{"formula": "unsupported monoclinic θ-Al₂O₃(100) film (C2/m, 6 cation layers)", "case": "hkl for a 11.8 × 2.9 × 5.6 Å cell, 2×1 in-plane cell, +1 H₂O per face per 33 Å²", "xc": "one-shot HSE06 on r²SCAN+rVV10 orbitals and geometries", "remark": "not checked against measurements", "energy relative to the bulk α (corundum, R-3c) phase and free H2O at 0 K [meV per cation]": 114.6, "energy of the crystal that it was cut from relative to the bulk α (corundum, R-3c) phase [meV per cation]": 45.1}